Calculated properties

Task: estimate the r²SCAN result for cubic ZnS (F4̄3m, #216) (in tension along [111], other stresses relaxed) (remark: not checked against measurements).
Answer: engineering tensile strain at peak stress 13.8 %